Computed values

W₂O₃Br₄ [C2/m, #12]
functional: r²SCAN+rVV10
mass per unit volume: 6.19 g/cm³
energy of cohesion: 4.84 eV per atom
D(EF): 0.231 per eV per atom

SrGa7 [P4/mmm]
functional: r2SCAN
mass per unit volume: 5.62 g/cm³
energy of cohesion: 2.80 eV per atom
D(EF): 0.404 per eV per atom

ZrK₂S₃ [Cmc2₁, #36]
functional: r²SCAN+rVV10
mass per unit volume: 2.58 g/cm³
signed distance to the hull of all other phases (positive above): 20 meV atom⁻¹
energy of cohesion: 4.56 eV per atom

Ti₃Dy₂O₉ [Pnma, #62]
functional: r2SCAN
mass per unit volume: 6.11 g/cm³
signed distance to the hull of all other phases (positive above): 30 meV atom⁻¹

K₂TeI₂Cl₄ [C2/m, #12]
functional: r²SCAN+rVV10
mass per unit volume: 3.22 g/cm³
signed distance to the hull of all other phases (positive above): 76 meV atom⁻¹
energy of cohesion: 2.62 eV per atom

Nb₂Sb₃S₅ [P6̄m2, #187]
functional: vdW-DF-cx
mass per unit volume: 5.52 g/cm³
D(EF): 0.365 per eV per atom

LaPt2B [P6222], no spin
functional: r2SCAN
mass per unit volume: 12.63 g/cm³
energy of cohesion: 6.36 eV per atom
D(EF): 0.256 per eV per atom

Ag₃O [P3̄1m, #162]
functional: r²SCAN+rVV10
mass per unit volume: 9.42 g/cm³
signed distance to the hull of all other phases (positive above): -44 meV atom⁻¹
energy of cohesion: 3.23 eV per atom
D(EF): 0.14 per eV per atom

KY2CuS4 [Cmcm]
functional: r²SCAN+rVV10
mass per unit volume: 3.79 g/cm³
signed distance to the hull of all other phases (positive above): -23 meV atom⁻¹
energy of cohesion: 5.20 eV per atom

TcYGeSi [Cmcm, #63]
functional: r2SCAN
mass per unit volume: 6.39 g/cm³
signed distance to the hull of all other phases (positive above): 90 meV atom⁻¹
energy of cohesion: 5.39 eV per atom
D(EF): 0.48 per eV per atom

BC₂N [P222₁, #17]
functional: r²SCAN+D4
mass per unit volume: 3.48 g/cm³
signed distance to the hull of all other phases (positive above): 526 meV atom⁻¹

LiBeSi [P63/mmc]
functional: r2SCAN
mass per unit volume: 1.93 g/cm³
energy of cohesion: 3.34 eV per atom
D(EF): 0.209 per eV per atom

SrBaBr₄ [Pmc2₁, #26]
functional: r²SCAN+rVV10
mass per unit volume: 4.73 g/cm³
signed distance to the hull of all other phases (positive above): 8 meV atom⁻¹
energy of cohesion: 4.17 eV per atom

NiSiSe [Pca21]
functional: PBEsol
mass per unit volume: 6.14 g/cm³
D(EF): 0.02 per eV per atom

AlBeLaSi₂ [P3m1, #156]
functional: r2SCAN
mass per unit volume: 3.73 g/cm³
energy of cohesion: 4.46 eV per atom
D(EF): 0.153 per eV per atom

TaTi₂N₃ [Immm, #71]
functional: r2SCAN
mass per unit volume: 8.92 g/cm³
signed distance to the hull of all other phases (positive above): 87 meV atom⁻¹
energy of cohesion: 6.93 eV per atom
D(EF): 0.43 per eV per atom